{"formula": "Mg4ZnO5", "sg": "R-3m, no. 166", "case": "Au_Mg (site 2 of 2), site fraction 1/16", "xc": "PBE", "substitution energy [eV]": 7.55}